Calculated properties

Formula	Space group	Case	Method	Remark	Result
zirconium vanadium sulfide (ZrVS4)	P-3m1, no. 164	-	PBE+D3(BJ)	-	density of states within about 0.4 eV of the Fermi level 0.422 states/eV per atom; spin polarisation near the Fermi level 68.71 %; largest spin moment on one atom 1.112 μB
titanium tungsten oxide (TiWO4)	Pc, no. 7	-	r²SCAN	-	density of states within about 0.4 eV of the Fermi level 0.482 states/eV per atom
Ga5SbAs6	Pmm2, no. 25	at the lattice parameters of Ga5AlAs6	revPBE+D3	-	density of states within about 0.4 eV of the Fermi level 0.220 states/eV per atom
palladium nickel silicide (Pd3Ni5Si8)	Pm, no. 6	+3% biaxial strain parallel to (010)	GGA-PBE	-	density of states within about 0.4 eV of the Fermi level 0.321 states/eV per atom; energy relative to the unstrained cell 5.324 meV/atom; mean in-plane stress, positive in tension 2.358 GPa
Li8VO6	R-3	+1.5% biaxial strain in the (0001) plane	GGA-PBEsol	doubtful: the average over energy may be far from the value at the Fermi level itself, and can even change the other way	density of states within about 0.4 eV of the Fermi level 0.242 states/eV per atom
tin cadmium oxide (Sn5Cd3O8)	P4mm, no. 99	at the lattice parameters of Sn5Zn3O8	rev-vdW-DF2	-	density of states within about 0.4 eV of the Fermi level 0.236 states/eV per atom
β-pyrochlore CsW2O6	-	+3% biaxial strain parallel to (001)	DFT-LDA	doubtful: the average over energy may be far from the value at the Fermi level itself, and can even change the other way	density of states within about 0.4 eV of the Fermi level 0.500 states/eV per atom
tantalum vanadium tungsten carbide (TaV4WC6)	P-6, no. 174	-	GGA-PBE	-	density of states within about 0.4 eV of the Fermi level 0.862 states/eV per atom
tantalum tungsten oxide (TaW3O8)	Pmmm, no. 47	-1.5% biaxial strain parallel to (100)	revTPSS	-	density of states within about 0.4 eV of the Fermi level 0.407 states/eV per atom
La2ScIn9 intermetallic	P-3m1, no. 164	+1% biaxial strain parallel to (0001)	WC	-	density of states within about 0.4 eV of the Fermi level 0.487 states/eV per atom
Mn4Ir3RhSi4	Pm	-	GGA-PBE	-	density of states within about 0.4 eV of the Fermi level 0.510 states/eV per atom; spin polarisation near the Fermi level -17.61 %; largest spin moment on one atom 3.386 μB
tungsten molybdenum nitride (W2MoN3)	Imm2, no. 44	-1.2% biaxial strain parallel to (001)	GGA-PBEsol	-	density of states within about 0.4 eV of the Fermi level 0.508 states/eV per atom; energy relative to the unstrained cell 7.541 meV/atom; mean in-plane stress, positive in tension -10.06 GPa